Ti vacancy in a stack of monoclinic ZrO2(010) between TiN(001) electrodes, at interface 1, in the electrode monolayer next to the oxide, with 5 N–defect and 1 O–defect bonds, 9.2×10¹³ cm⁻² by LAK (remark: one site in one model; includes a wider rearrangement of the stack; another form of the defect shifts it differently; the oxide holds a little charge at the Fermi level; only its sign was checked against measurements) → electron injection barrier shift (positive = EWF increase) 0.03 eV
Al on N's site in a stack of monoclinic HfO2(010) between TiN(001) electrodes with 3.7 more O per nm², interface 1, 2.4 Å from the electrode's outer plane, site bound to 5 Ti, 9.4×10¹³ /cm² by LAK (remark: one site in one model; the defect moves or rebonds away from this site; includes a wider rearrangement of the stack; only its sign was checked against measurements) → electron injection barrier shift (positive = EWF increase) -0.04 eV
substitutional C at the O site in orthorhombic Hf0.5Zr0.5O2 between TiN(111) electrodes with an excess of 5.6 O per nm², interface #2, 1.4 Å from the electrode's outermost atomic layer, first shell of 3 Ti and 1 Zr, 6.3×10¹³/cm² by HSE (remark: one site in one model; run without spin; only its sign was checked against measurements) → electron injection barrier shift (positive = EWF increase) 0.13 eV